r2SCAN meta-GGA run on 3C-carborundum, P incorporated on the Si sublattice adjacent to B incorporated on the Si sublattice (P_Si–B_Si), 3C polytype, charge 0, Cs symmetry, atom: the defect's P, with 4 C as neighbours finished: on-site IFC along the stiffest principal axis (rest of the lattice fixed) = 30.1 eV/Å², intermediate principal value of the onsite force-constant tensor Φ_ii (all other atoms clamped) = 30.0 eV/Å², self-force constant along the softest principal axis with the rest of the lattice frozen = 28.3 eV/Å²
LAK on r2SCAN geometries run on a-InGaZnO (In:Ga:Zn = 3:1:1), Zn atom (bonded to 4 O; to 3 O without the defect; 3.40 Å from the defect) at an O vacancy holding one H (charge +1; as H on metal; the missing O was bonded to 2 In and 2 Zn; nearest metals Zn at 1.5 Å, In at 2.2 Å, In at 2.3 Å, Zn at 2.3 Å and Zn at 3.4 Å) (remark: such values missed their lab check; a learned potential made the glass) finished: C_Q (e²qQ/h) of ⁶⁷Zn = 32.2 MHz
PBEsol on r2SCAN geometries run on NbAl3 (space group I4/mmm), Si migration by the vacancy mechanism, on Al's site, paired with a vacancy of Al (remark: the same calculation in r2SCAN missed its lab check) finished: Q at fixed vacancy concentration = 0.76 eV
binary-encounter-Bethe (BEB) theory on Hartree-Fock orbitals with an ωB97M-V threshold run on gaseous NbF4(OiPr), name: tetrafluoro(isopropoxo)niobium (remark: not checked against measurements) finished: Maxwellian-averaged ionization rate coefficient at an electron temperature of 2 eV = 6.1e-17 m³/s, Maxwellian-averaged ionization rate coefficient at an electron temperature of 3 eV = 8.5e-16 m³/s, Maxwellian-averaged ionization rate coefficient at an electron temperature of 5 eV = 8.8e-15 m³/s, Maxwellian-averaged ionization rate coefficient at an electron temperature of 10 eV = 6.7e-14 m³/s
TASK run on interstitial O near the interface of Al2O3 on Ge(001), 0.5 Å into the Ge from interface 2, the lower (001) face of Ge against Al2O3, bonded to 3 Ge at charge 0, bonded to 1 Al + 2 Ge at charge -2 (remark: one site in one model; a metastable level in HSE06; includes a wider rearrangement of the stack; the defect moves or rebonds away from this site; not converged with the cell's size; its depth differs with its charge; the same calculation in HSE06 missed its lab check) finished: E_t − E_v (-1/-2), Ge = 0.73 eV
optB88-vdW//rev-vdW-DF2 run on dissociation of adsorbed CH₃OH into adsorbed CH₃O and H on O-precovered Mo(110) (8.0 O atoms per nm²), 1.12 nm² cell (remark: the same calculation in rev-vdW-DF2 missed its lab check on clean surfaces' barriers) finished: E_a from the adsorbed reactant = 0.70 eV, reverse activation energy relative to the separately adsorbed products = 1.91 eV, transition-state energy relative to that on the clean surface, both referenced to the gas phase = 0.30 eV
r2SCAN ΔSCF run on a-InGaZnO (In:Ga:Zn = 2:1:2), Ga atom (with a share of the trapped electrons; neighbours O at 1.92, 1.94 and 1.97 Å; nearest metal Zn at 2.41 Å; 1.82 Å from the defect) at an O vacancy holding one H (charge -1; as H on metal; the missing O was bonded to 1 In, 1 Ga and 1 Zn; nearest metals Ga at 1.8 Å, Zn at 1.9 Å, Zn at 2.5 Å, In at 2.7 Å and Ga at 3.6 Å) (remark: not checked against measurements; a learned potential made the glass; it may ionize in a larger cell; metals trap two of the electrons, and in HSE06 such forms are almost never as stable as charge +1; without the cell's charged background, about 0.2 eV higher per unit of positive charge) finished: E_B(Ga 2p) − ⟨E_B(Ga 2p, defect-free film)⟩ = -0.70 eV
HSE06 hybrid DFT run on O vacancy with 2 H atoms added near the interface between orthorhombic Hf₀.₅Zr₀.₅O₂(100) and amorphous SiO₂, 1.8 Å into the orthorhombic Hf0.5Zr0.5O2 from interface 1 (remark: one site in one model) finished: net spin moment of the cell at charge +2 = 0.00 μB
PBEsol on r2SCAN geometries run on added Rh atom in a-AlN, charge +2, Fermi level at mid-gap, mean over cells' lowest sites (remark: not checked against measurements; a learned potential made the glass; charge or spin leaves the guest in some cells) finished: heat of solution relative to bulk Rh = 3.13 eV, incorporation energy relative to an isolated Rh atom = -3.54 eV
RPBE//r2SCAN+rVV10 run on otherwise clean InN(11-20), reaction H* + H* → H2(g) (recombinative desorption) at two bonded surface atoms (In-H and N-H), 1.40 nm² cell (remark: not checked against measurements) finished: E_rxn to fully separated products = 1.04 eV, ΔE(ads. products), pre-desorption reaction energy = 1.11 eV, product desorption energy = -0.07 eV
DFT (PBEsol) run on Si on the Ta site at the (101̄2) twin boundary in WC-type TaN, one solute atom per 0.69 nm² (remark: not checked against measurements) finished: Rice-Wang strengthening energy per solute atom (positive = strengthening, negative = embrittling), solute in its most stable site on either fracture surface = -2.48 eV
HSE06 hybrid DFT run on cubic Y2O3 (space group Ia-3), Ni migration by the interstitial mechanism, path: the lowest for long-range travel, charge 0 (remark: not checked against measurements) finished: migration barrier E_m = 1.55 eV, migration volume (positive if pressure raises the barrier) = -4.5 Å3, minimum ∂E_m/∂ε_biax over orientations, (001) plane, tensile strain positive = 16 meV/%, strain derivative of the migration barrier for biaxial strain in the (001) plane (tensile positive), maximum over orientations = 65 meV/%, lowest (signed) strain coefficient of the migration energy among orientations, under uniaxial tension along [110] = -17 meV/%, highest change in migration barrier per unit tensile strain over all orientations, uniaxial stress along [110] = 56 meV/%
HSE06 hybrid DFT run on monoclinic zirconium(IV) oxide, Sr incorporated on the Zr sublattice adjacent to Ge incorporated on the Zr sublattice (Sr_Zr–Ge_Zr), charge -1, spin 1/2, about C1 symmetry, nucleus: O with 3 Zr at 2.05 to 2.18 Å, 2.72 Å from the atom with the most spin (remark: this charge is never the stable one) finished: ¹⁷O isotropic hyperfine coupling constant = -2.55 MHz, anisotropic ¹⁷O hyperfine coupling constant b (A∥ = a + 2b) = -2.53 MHz, net spin within the atom's Voronoi cell = 0.013 electrons, N_p↑ − N_p↓ in the atom's PAW sphere = 0.012 electrons
LAK on r2SCAN geometries run on amorphous indium-zinc oxide (1:3 In:Zn), O atom (bonded to 2 In and 2 Zn; 2.73 Å from the defect) at interstitial H (charge +1; as a hydroxyl; nearest metals Zn at 2.4 Å, Zn at 2.5 Å, In at 2.6 Å, In at 2.7 Å and In at 2.7 Å) (remark: such values missed their lab check; a learned potential made the glass) finished: ¹⁷O C_Q = 1.77 MHz
r2SCAN molecular dynamics run on bromine-terminated silicon (100) in the 2×1 reconstruction (one Br at each end of every dimer), one impact of a neutral 25 eV Ar atom, incident along the normal, aimed at a point 0.1 Å from the middle of the widest gap between the top atoms, on a line that passes 1.90 Å from Si 1.2 Å below the top and 0.15 Å from Si 2.5 Å below the top, slab at 0 K, at the moment of the greatest force on the projectile (remark: the slab is thin for this impact; one trajectory, not a mean) finished: depth of the incident particle beneath the highest host atom (negative when above) = 1.15 Å
r2SCAN on r2SCAN+rVV10 geometries run on hexagonal La₂O₃ with a bare (0001) surface, intact adsorbed SiMe3(NMe2), coverage 0.83 per nm² finished: adsorption-induced vacuum level shift ΔE_vac (relative to the surface without adsorbate) = -0.44 eV